Simulation summary

Formula & Symmetry & System & Functional & Result \\
\hline
rhombohedral La$_2$SeF$_2$Cl$_2$ & R$\bar{3}$m & +1.2% axial strain in the [1$\bar{1}$00] direction & rVV10 & lowest optical phonon at the zone centre (negative if imaginary) 54.20 cm⁻¹ \\
monoclinic AlCdCuS$_3$ & Cm & - & SevenNet-0 (machine-learned potential) & lowest optical phonon at the zone centre (negative if imaginary) 62.10 cm⁻¹ \\
cubic Al$_2$MnV & F$\bar{4}$3m & -1% axial strain in the [110] direction & PET-OMat-S (machine-learned potential) & lowest optical phonon at the zone centre (negative if imaginary) 191.1 cm⁻¹ \\
rhombohedral SnLu$_2$MgO$_6$ & R$\bar{3}$ & with the lattice vectors of MgLa$_2$SnO$_6$ & r2SCAN meta-GGA & lowest optical phonon at the zone centre (negative if imaginary) 116.5 cm⁻¹; mean electronic relative permittivity 3.815; long-wavelength refractive index (mean over directions) 1.953; birefringence (extraordinary less ordinary index) -0.035 \\
Ag3Pd & Pm-3m & on the lattice of Ag3Cu & EAM (force field) & lowest optical phonon at the zone centre (negative if imaginary) 123.0 cm⁻¹ \\
rhombohedral antimony telluride & - & +2.4% shear, axes [11$\bar{2}$0] and [0001] & rVV10 & lowest optical phonon at the zone centre (negative if imaginary) 43.07 cm⁻¹ \\
gamma-indium monoselenide & R3m & - & PBEsol+D3 & lowest optical phonon at the zone centre (negative if imaginary) 38.50 cm⁻¹ \\
cubic AlCoIrTi & F$\bar{4}$3m & at 8 GPa & HSE06 hybrid DFT & lowest optical phonon at the zone centre (negative if imaginary) 203.8 cm⁻¹ \\
cubic Si$_4$GeC$_3$ & P$\bar{4}$3m & biaxial ε$_∥$ = +1.6%, (001) plane & DFT (PBEsol) & lowest optical phonon at the zone centre (negative if imaginary) 196.7 cm⁻¹ \\
trigonal CAS2 & P$\bar{3}$ & - & HSE06 hybrid DFT & lowest optical phonon at the zone centre (negative if imaginary) 117.0 cm⁻¹ \\
tetragonal CaSiAs$_2$ & I$\bar{4}$2d & - & DFT-LDA & lowest optical phonon at the zone centre (negative if imaginary) 60.84 cm⁻¹ \\
tetragonal CuAuPd$_2$ & P4/mmm & - & DFT (PBEsol) & lowest optical phonon at the zone centre (negative if imaginary) 92.36 cm⁻¹; resistivity from phonons at 300 K (in the basal plane) 2.903 μΩ cm; resistivity from phonons at 300 K (along c) 3.385 μΩ cm; electron-phonon coupling constant λ 0.138; electrons' mean free path at 300 K 35.38 nm \\
Heusler SnPd$_2$Hf & Fm$\bar{3}$m & - & DFT-LDA & lowest optical phonon at the zone centre (negative if imaginary) 92.00 cm⁻¹ \\
rhombohedral In$_4$CdP$_4$Se & R3m & +1.2% shear, axes [1$\bar{1}$00] and [11$\bar{2}$0] & DFT (PBEsol) & lowest optical phonon at the zone centre (negative if imaginary) 31.46 cm⁻¹ \\
rhombohedral GaSrB$_2$O$_6$ & R$\bar{3}$ & - & PET-OMat-S (machine-learned potential) & lowest optical phonon at the zone centre (negative if imaginary) 119.8 cm⁻¹ \\
trigonal PbPtAsO$_6$ & P312 & - & SG4 & lowest optical phonon at the zone centre (negative if imaginary) 92.99 cm⁻¹ \\
kotulskite (PdTe) & P63/mmc & -0.5% biaxial strain in the (0001) plane & DFT (PBEsol) & lowest optical phonon at the zone centre (negative if imaginary) 80.46 cm⁻¹ \\
Zr3TiP2Te4 & Pm & - & HSE06+D3(BJ) & lowest optical phonon at the zone centre (negative if imaginary) 82.04 cm⁻¹ \\
monoclinic TeBr$_3$ & Cm & at 2 GPa & HSE06+D3 & lowest optical phonon at the zone centre (negative if imaginary) 36.42 cm⁻¹ \\
rhombohedral CrB$_3$ & R$\bar{3}$m & - & r2SCAN meta-GGA & lowest optical phonon at the zone centre (negative if imaginary) 293.8 cm⁻¹ \\
orthorhombic CuTi$_2$B$_2$ & Cmmm & - & DFT (PBEsol) & lowest optical phonon at the zone centre (negative if imaginary) 191.9 cm⁻¹; electron-phonon coupling constant λ 0.254; electrons' mean free path at 300 K 10.32 nm \\
trigonal Cu$_2$Mg$_2$Ba$_3$As$_4$ & P$\bar{3}$m1 & - & DFT (PBEsol) & lowest optical phonon at the zone centre (negative if imaginary) 47.30 cm⁻¹ \\
trigonal Mg$_3$Sn$_3$Se$_5$Te & P3m1 & - & r2SCAN meta-GGA & lowest optical phonon at the zone centre (negative if imaginary) -25.54 cm⁻¹ \\
monoclinic Ga$_2$HgS$_2$Se$_2$ & C2 & - & PET-OMat-S (machine-learned potential) & lowest optical phonon at the zone centre (negative if imaginary) 46.50 cm⁻¹ \\